First-principles data

PET-OMat-S (machine-learned potential) gives Ga1 Mn6 Sn1 [P-6m2] (remark: not the ground state) an arithmetic mean of the Voigt and Reuss shear moduli of 48.77 GPa, an E_VRH of 121.5 GPa, an elastic modulus C11 of 141.6 GPa, an elastic modulus C12 of 61.85 GPa, an elastic modulus C13 of 35.95 GPa and an elastic modulus C33 of 167.1 GPa.